DFT results

Pd$_{5}$Pt$_{7}$Al$_{4}$ (Amm2, #38)
functional: TM
E$_{f}$: -0.65 eV per atom